compound  case  theory  shortest K-S distance [Å]  deformation energy of the sheet [eV]
one potassium atom on free-standing monolayer 1H-TaS2 with oxygen in place of one sulfur of the upper face  at the transition state for passing through  rev-vdW-DF2  2.72  4.94